Simulation summary

| Formula | Space group | Method | Spin splitting of the valence band [meV] | Conduction-band spin splitting [meV] |
|---|---|---|---|---|
| Rb3InSi5O14H2 | Cc | r²SCAN+SOC | 0.00 | 0.00 |